Simulation summary

- alpha-germanium selenide, Br<sub>Se</sub>: hybrid DFT (HSE06) closest bromine–germanium distance, charge state +1 2.63 angstrom, displacement of Br from the lattice site in charge state +1 0.13 angstrom, closest bromine–germanium distance, charge state -1 2.55 angstrom, displacement of Br from the lattice site in charge state -1 0.15 angstrom
- GeAsSe (Pnna), Br<sub>Se</sub>: DD-RSH-CAM closest bromine–germanium distance, charge state +1 2.45 angstrom, displacement of Br from the lattice site in charge state +1 0.15 angstrom, closest bromine–germanium distance, charge state -1 2.34 angstrom, displacement of Br from the lattice site in charge state -1 0.13 angstrom